r²SCAN+rVV10 run on C2H20CuLi2N6O22P6 [P-1] finished: elastic constant C11 = 36.0 GPa, elastic constant C12 = 20.2 GPa, elastic constant C13 = 25.6 GPa, elastic constant C22 = 68.8 GPa, elastic constant C23 = 41.6 GPa, elastic constant C33 = 70.6 GPa
HSE06 hybrid DFT run on Y7BCl12 [R-3] finished: maximum absolute site-projected moment within Y spheres = 0.13 Bohr magnetons
r2SCAN meta-GGA run on Gd5Tc2O12 [C2/m] finished: minimum technetium–oxygen bond distance d_min = 1.94 angstrom, minimum gadolinium–oxygen bond distance d_min = 2.27 angstrom
r2SCAN meta-GGA run on Ti5Nb2Pt [I4/mmm] finished: maximum integrated spin magnetization within an atomic sphere = 0.94 Bohr magnetons